HSE06@PBE predicts that a nanosheet of Sb₂SeTe₂ has an electron affinity of 4.21 eV.
GGA-PBE predicts that a nanosheet of ScBiSe₂Te (remark: doubtful) has an electron affinity of 4.30 eV.
PW91 predicts that a nanosheet of tin monoxide (fixed CdO cell) has an electron affinity of 2.96 eV.
GGA-PBEsol gives a sheet of SnGeRhVSe6 (remark: doubtful) an electron affinity of 4.05 eV.
GGA-PBEsol predicts that a nanosheet of zirconium disulfide (fixed SnS₂ cell) has an electron affinity of 5.32 eV.
r²SCAN gives a nanosheet of aluminum chloride (biaxial strain ε∥ = -1%) an electron affinity of 1.88 eV.
GGA-PBE gives a nanosheet of AlBP₂ an electron affinity of 3.59 eV.
HSE06@PBE predicts that a sheet of GeSn3O4 has an electron affinity of 2.39 eV.
vdW-DF-C09 gives a nanosheet of WMoSe₄ an electron affinity of 3.93 eV.
GGA-PBEsol gives a nanosheet of GeSnO₂ an electron affinity of 2.52 eV.
r²SCAN gives a nanosheet of WMoS₄ (biaxial strain ε∥ = +1%) an electron affinity of 4.38 eV.
GGA-PBE predicts that a nanosheet of HfSSe (remark: doubtful) has an electron affinity of 4.92 eV.
TPSS predicts that a nanosheet of molybdenum trioxide (biaxial strain ε∥ = +1.6%) has an electron affinity of 6.45 eV.
PBEsol+D3 gives a nanosheet of Sn₄S₅Se₃ (biaxial strain ε∥ = +4.8%) (remark: doubtful) an electron affinity of 5.45 eV.
GGA-PBE gives a nanosheet of Hf₂ZrSe₆ an electron affinity of 5.02 eV.
WC gives a nanosheet of ZrPtS₂Se₂ (uniaxial Δa/a0 = +4.5%, with a the shortest lattice vector) (remark: doubtful) an electron affinity of 5.32 eV.
LDA predicts that a nanosheet of PtSn₂S₆ has an electron affinity of 5.11 eV.
PW91 predicts that a nanosheet of WTiMoS₆ (uniaxially strained in-plane by -1%, normal to a shortest lattice vector) has an electron affinity of 5.85 eV.
optB88-vdW gives a nanosheet of copper aluminum ditelluride (ΔL/L0 = +6% along the in-plane direction orthogonal to a shortest lattice vector, other dimensions clamped) an electron affinity of 4.22 eV.
HSE06+D3(BJ) gives a nanosheet of Sn₃GeSSe₇ (remark: doubtful) an electron affinity of 5.25 eV.
LDA predicts that a nanosheet of indium monoselenide has an electron affinity of 4.40 eV.
PBEsol+D3 gives a nanosheet of InGaSe₂ (remark: doubtful) an electron affinity of 4.15 eV.
r²SCAN+rVV10 gives a sheet of WSeTe (+1.2% biaxial strain in its plane) an electron affinity of 3.77 eV.
GGA-PBEsol predicts that a nanosheet of ZrPtSe₂Te₂ (remark: doubtful) has an electron affinity of 4.53 eV.
GGA-PBEsol gives a sheet of PbI2 an electron affinity of 3.88 eV.
PBEsol+D3(BJ) gives a sheet of Sn3GeS8 an electron affinity of 5.40 eV.
r²SCAN+D3(BJ) gives a nanosheet of Sb₂SSeTe (remark: doubtful) an electron affinity of 3.93 eV.
LDA predicts that a sheet of GeSe (+3.2% biaxial strain in its plane) has an electron affinity of 3.82 eV.
GGA-PBEsol gives a nanosheet of hafnium diselenide an electron affinity of 5.04 eV.
r²SCAN gives a sheet of GaTe (on the lattice of GaSe) an electron affinity of 3.47 eV.
HSE predicts that a sheet of BiSbS3 (on the lattice of BiSbSe3) (remark: doubtful) has an electron affinity of 5.46 eV.
HSE06@PBE predicts that a nanosheet of In₃Se₂S (remark: doubtful) has an electron affinity of 4.26 eV.